First-principles data

According to r2SCAN+rVV10, Ba3NiO4 (R-3c) (+2.4% uniaxial strain along [11-20]) has a calculated band gap of 1.1 eV. According to TASK, Nb2MoCo (P4/mmm) (+3.6% uniaxial strain along [001], other dimensions held) has a calculated band gap of 0.0 eV.